First-principles data

Sr2GeS3 (space group No. 15)
functional: WC
mean atomic volume: 25.1 Å3/atom